Calculated properties

K3NbO4 (#139) | optB88-vdW | E_f: -2.13 eV/atom
BeHg2S3 (Imm2) | PET-OMat-S (machine-learned potential) | E_f: -0.38 eV/atom